First-principles data

With r2SCAN, we obtain for AlSr3SbO7 (I4mm) a square of the largest thickness-shear coupling factor k of 10.5 %, a thin-film piezo coefficient e31f (max.) of 1.12 C/m² and a highest piezoelectric harvester figure of merit of 8.2 GPa.

With r²SCAN+rVV10 and r²SCAN, we obtain for BaAg2SiSe3S (P1) a square of the largest thickness-shear coupling factor k of 1.5 %, a thin-film piezo coefficient e31f (max.) of 0.24 C/m² and a highest piezoelectric harvester figure of merit of 0.52 GPa.